Computed values

Q: What does PBE+D3(BJ) give for SbInSe2Te in No. 160?
A: The V/N is 28 Å^3/atom.

Q: What does MACE-MPA-0+D3(BJ) (machine-learned potential) give for B20 RuGe (-0.75% (001) biaxial strain)?
A: The V/N is 14 Å^3/atom.

Q: What does PET-MAD-S 1.6+D3(BJ) (machine-learned potential) give for Ca2NCl in No. 164?
A: The V/N is 19 Å^3/atom.

Q: What does DFT-PBE give for InBP2 in No. 160?
A: The V/N is 19 Å^3/atom.

Task: estimate the DFT-PBE result for PbSi3C2Ge2 in No. 156.
Answer: V/N 17 Å^3/atom

Task: estimate the PBE+D3(BJ) result for AlGaNP in No. 156 (-0.8% (0001) biaxial strain).
Answer: V/N 15 Å^3/atom

Q: What does PET-OMAD-S+D3(BJ) (machine-learned potential) give for ordered Zr0.5Ti0.5NI in No. 25 ([100] axis strained uniaxially by -2.4%)?
A: The V/N is 20 Å^3/atom.

Task: estimate the CHGNet 0.3.0 (machine-learned potential) result for ZnCo in No. 187 (+1.5% (0001) biaxial strain).
Answer: V/N 13 Å^3/atom